First-principles data

tetragonal MoSiSb in I4mm, no. 107; HSE; computed electronic band gap: 0.00 eV
monoclinic NbPt in P2/m, no. 10, at the lattice parameters of NbCu; GGA-PBEsol; computed electronic band gap: 0.00 eV [experiment: unstrained NbPt (phase not stated): band gap = 0 eV (a metal, no gap)]
ZnIn2Te2Se2 in C2; rSCAN; computed electronic band gap: 1.08 eV
Hf4W in I4/m; LDA; computed electronic band gap: 0.00 eV
cubic Fr2TlInI6 in Fm-3m, no. 225; r2SCAN+SOC; computed electronic band gap: 1.03 eV
cubic nitrogen dioxide in Im-3, no. 204, under an applied pressure of 4 GPa; LDA; computed electronic band gap: 2.67 eV
hexagonal TaRuCo in P6_3/mmc, no. 194, ε_[0001] = +1.5%, uniaxial; HSE; computed electronic band gap: 0.00 eV
trigonal MgLaNi2Zn2 in P-3m1, no. 164; rSCAN; computed electronic band gap: 0.00 eV